First-principles data

Ir1 Ru1 Sc1 Zr1 (F-43m, cubic), (110)-oriented surface, 9.1 Å film | DFT (PBEsol) | specific surface energy: 2.22 J/m^2